{"formula": "Se1 Te1 Zn2", "sg": "P-4m2", "case": "Cd at the Zn position, site fraction 1/16", "xc": "PBEsol", "lattice parameter a [Å]": 4.166, "lattice parameter c [Å]": 5.868, "average nearest-neighbor distance at the 4-coordinate dopant site [Å]": 2.694, "ΔV/V (per-atom volumes) [%]": 1.356}
{"formula": "Se1 Te1", "sg": "C2", "case": "Bi at the Te position (site 1 of 2), 5.56% Bi doping", "xc": "PBEsol", "lattice parameter a [Å]": 13.13, "b lattice parameter [Å]": 4.150, "lattice parameter c [Å]": 7.376, "average nearest-neighbor distance at the 2-coordinate dopant site [Å]": 2.792, "ΔV/V (per-atom volumes) [%]": 0.604}
{"formula": "yttrium dicarbide (YC₂)", "sg": "Immm", "case": "Hf at the Y position, doped at 1 in 8, biaxially strained by +1% in the (100) plane", "xc": "PBE", "lattice parameter a [Å]": 3.589, "b lattice parameter [Å]": 3.714, "lattice parameter c [Å]": 6.253, "average nearest-neighbor distance at the 10-coordinate dopant site [Å]": 2.530, "ΔV/V (per-atom volumes) [%]": -1.817}
{"formula": "Pt1 S2 Te2 Zr1", "sg": "Pm", "case": "Br at the Te position (next to 2 Pt and 1 Zr), site fraction 1/8", "xc": "rev-vdW-DF2", "lattice parameter a [Å]": 6.199, "b lattice parameter [Å]": 3.774, "lattice parameter c [Å]": 6.089, "average nearest-neighbor distance at the 3-coordinate dopant site [Å]": 2.723, "ΔV/V (per-atom volumes) [%]": -0.772}
{"formula": "Bi2 Sb2 Se1 Te5", "sg": "Cm", "case": "As at the Bi position (site 1 of 2), site fraction 1/6", "xc": "PBE+D3(BJ)", "lattice parameter a [Å]": 7.392, "b lattice parameter [Å]": 4.266, "lattice parameter c [Å]": 19.88, "average nearest-neighbor distance at the 6-coordinate dopant site [Å]": 2.983, "ΔV/V (per-atom volumes) [%]": -1.482}
{"formula": "Al1 Mg3 Pt2", "sg": "Fd-3m", "case": "Cu at the Pt position, site fraction 1/8", "xc": "PBEsol", "lattice parameter a [Å]": 11.77, "average nearest-neighbor distance at the 12-coordinate dopant site [Å]": 2.789, "ΔV/V (per-atom volumes) [%]": -0.272}
{"formula": "In3GaSe3S", "sg": "P3m1", "case": "Ge substituting for In (site 1 of 3), under +3% of biaxial strain in the (0001) plane (on the ordered crystal's own axes), 1 in 12", "xc": "PBE+D3(BJ)", "lattice parameter a [Å]": 4.036, "lattice parameter c [Å]": 16.07, "average nearest-neighbor distance at the 4-coordinate dopant site [Å]": 2.622, "ΔV/V (per-atom volumes) [%]": -0.144}
{"formula": "IrS2", "sg": "Pa-3", "case": "Nb substituting for Ir, 1 in 8", "xc": "PBEsol", "lattice parameter a [Å]": 5.702, "average nearest-neighbor distance at the 6-coordinate dopant site [Å]": 2.415, "ΔV/V (per-atom volumes) [%]": 1.183}
{"formula": "Co1 Fe1", "sg": "Imma", "experiment": "Co1 Fe1 (phase not stated): density = 8.3 g/cm³ (Permendur, nominal 50% Co)", "xc": "PBEsol", "lattice parameter a [Å]": 2.796, "b lattice parameter [Å]": 3.966, "lattice parameter c [Å]": 7.968, "volumetric mass density [g cm⁻³]": 8.627, "average nearest-neighbor distance ⟨d_NN⟩ [Å]": 2.422, "shortest interatomic distance [Å]": 2.422}
{"formula": "Hg1 Li4 Rh2 Si1", "sg": "R3m", "case": "In at the Si position, site fraction 1/4", "xc": "LDA", "lattice parameter a [Å]": 4.210, "lattice parameter c [Å]": 20.96, "average nearest-neighbor distance at the 8-coordinate dopant site [Å]": 2.664, "ΔV/V (per-atom volumes) [%]": 2.847}
{"formula": "Ge1 Sb2 Se4", "sg": "R3m", "xc": "rev-vdW-DF2", "lattice parameter a [Å]": 4.014, "lattice parameter c [Å]": 39.14, "volumetric mass density [g cm⁻³]": 5.763, "average nearest-neighbor distance ⟨d_NN⟩ [Å]": 2.782, "mean interlayer spacing ⟨d⟩ [Å]": 13.05}
{"formula": "Mo1 W2", "sg": "P-3m1", "xc": "PBEsol", "lattice parameter a [Å]": 4.451, "lattice parameter c [Å]": 2.724, "volumetric mass density [g cm⁻³]": 16.47, "average nearest-neighbor distance ⟨d_NN⟩ [Å]": 2.724, "shortest interatomic distance [Å]": 2.724}